{"compound": "reaction Mo(CH2CHCH2)Cp(CO)2* → Mo(CH2CHCH2)(CO)2* + (Cp)* on Mo(321)", "method": "rev-vdW-DF2", "remark": "this method missed its lab check; the barrier may be far too high, as the path may not begin at the reactant's lowest pose", "E_a from the adsorbed reactant [eV]": 1.05, "transition-state energy relative to the gas-phase reactant [eV]": -4.64}
{"compound": "CHCHCHCHCH(a) → CHCHCHCHC(a) + H(a) on the Ru(0001) facet", "method": "rev-vdW-DF2", "remark": "this method missed its lab check", "E_a from the adsorbed reactant [eV]": 0.15}